Calculated properties

Q: What does r²SCAN give for Al<sub>2</sub>O<sub>3</sub> with a crystalline V<sub>3</sub>ScN<sub>4</sub> metal gate (remark: a learned potential made the glass; this method failed its lab check)?
A: The metal gate effective work function is 3.757 eV.

Q: What does r²SCAN give for Au3Pd on amorphous HfO2 (remark: a learned potential made the glass; this method failed a lab check: effective work function on HfO₂)?
A: The metal gate effective work function is 5.009 eV.

Task: estimate the r²SCAN result for SiO<sub>2</sub> with a Zn<sub>3</sub>Hf metal gate (remark: a learned potential made the glass).
Answer: metal gate effective work function 3.883 eV, Φ<sub>m</sub>,vac (separated metal slab) 4.050 eV and work of separation W<sub>sep</sub> without relaxation 0.498 J m-2

Task: estimate the r²SCAN result for HfSiO<sub>4</sub> with an AgW metal gate (remark: a learned potential made the glass; this method failed a lab check: effective work function on HfO₂).
Answer: metal gate effective work function 4.211 eV

Q: What does r²SCAN give for HfSiO<sub>4</sub> with a Mo<sub>3</sub>Si metal gate (remark: a learned potential made the glass; this method failed a lab check: effective work function on HfO₂)?
A: The metal gate effective work function is 4.367 eV.

Q: What does r²SCAN give for Al<sub>2</sub>O<sub>3</sub> with a W<sub>3</sub>Re metal gate (remark: a learned potential made the glass; this method failed a lab check: effective work function on HfO₂)?
A: The metal gate effective work function is 4.163 eV.

Q: What does r²SCAN give for HfO<sub>2</sub> with a largely disordered SrTi metal gate, interfacial oxygen 4.5 nm⁻² (remark: a learned potential made the glass; this method failed its lab check)?
A: The metal gate effective work function is 3.454 eV.

Q: What does r²SCAN give for crystalline NbTiN2 on amorphous ZrO2 with 2 O/nm² between them (remark: a learned potential made the glass; this method failed its lab check)?
A: The metal gate effective work function is 4.247 eV.

Q: What does r²SCAN give for ZrO<sub>2</sub> with a CoSr metal gate (remark: a learned potential made the glass; this method failed a lab check: effective work function on HfO₂)?
A: The metal gate effective work function is 3.527 eV.

Task: estimate the r²SCAN result for ZrO<sub>2</sub> with a crystalline HfTiC<sub>2</sub> metal gate, interfacial oxygen 2 nm⁻² (remark: a learned potential made the glass; this method failed its lab check).
Answer: metal gate effective work function 3.543 eV

Q: What does r²SCAN give for HfO<sub>2</sub> with an Os<sub>3</sub>Ru metal gate (remark: a learned potential made the glass; this method failed a lab check: effective work function on HfO₂)?
A: The metal gate effective work function is 4.433 eV.

Task: estimate the r²SCAN result for HfO<sub>2</sub> with a Sr<sub>3</sub>Ru metal gate (remark: a learned potential made the glass; this method failed a lab check: effective work function on HfO₂).
Answer: metal gate effective work function 3.211 eV

Q: What does r²SCAN give for HfO<sub>2</sub> with a crystalline Hf<sub>3</sub>TiN<sub>4</sub> metal gate, interfacial oxygen 7 nm⁻² (remark: a learned potential made the glass; this method failed its lab check)?
A: The metal gate effective work function is 4.467 eV.

Task: estimate the r²SCAN result for ZrO<sub>2</sub> with a largely disordered Hf<sub>3</sub>Ag metal gate, interfacial oxygen 7 nm⁻² (remark: a learned potential made the glass; this method failed its lab check).
Answer: metal gate effective work function 3.694 eV

Task: estimate the r²SCAN result for Ti3Be on amorphous Al2O3 (remark: a learned potential made the glass; this method failed a lab check: effective work function on HfO₂).
Answer: metal gate effective work function 3.858 eV

Task: estimate the r²SCAN result for ZrO<sub>2</sub> with a Tc<sub>3</sub>La metal gate (remark: a learned potential made the glass; this method failed a lab check: effective work function on HfO₂).
Answer: metal gate effective work function 3.579 eV

Q: What does r²SCAN give for largely disordered AlHf on amorphous ZrO2 with 4.5 O/nm² between them (remark: a learned potential made the glass; this method failed its lab check)?
A: The metal gate effective work function is 3.514 eV.

Q: What does r²SCAN give for Al<sub>2</sub>O<sub>3</sub> with a Pb<sub>3</sub>Mo metal gate (remark: a learned potential made the glass; this method failed a lab check: effective work function on HfO₂)?
A: The metal gate effective work function is 4.061 eV.

Task: estimate the r²SCAN result for ZrO<sub>2</sub> with a Ru<sub>3</sub>Si metal gate (remark: a learned potential made the glass; this method failed a lab check: effective work function on HfO₂).
Answer: metal gate effective work function 4.412 eV

Q: What does r²SCAN give for Al<sub>2</sub>O<sub>3</sub> with a largely disordered La metal gate, interfacial oxygen 2 nm⁻² (remark: a learned potential made the glass; this method failed its lab check)?
A: The metal gate effective work function is 3.335 eV.

Q: What does r²SCAN give for Al<sub>2</sub>O<sub>3</sub> with a largely disordered Au<sub>3</sub>Re metal gate, interfacial oxygen 4.5 nm⁻² (remark: a learned potential made the glass; this method failed its lab check)?
A: The metal gate effective work function is 6.325 eV.

Q: What does r²SCAN give for Al<sub>2</sub>O<sub>3</sub> with an AuSi metal gate (remark: a learned potential made the glass; this method failed a lab check: effective work function on HfO₂)?
A: The metal gate effective work function is 4.366 eV.

Task: estimate the r²SCAN result for Al<sub>2</sub>O<sub>3</sub> with a Bi<sub>3</sub>Pd metal gate (remark: a learned potential made the glass; this method failed a lab check: effective work function on HfO₂).
Answer: metal gate effective work function 4.376 eV

Task: estimate the r²SCAN result for SiO<sub>2</sub> with a Re<sub>3</sub>Mo metal gate (remark: a learned potential made the glass).
Answer: metal gate effective work function 4.105 eV and Φ<sub>m</sub>,vac (separated metal slab) 4.022 eV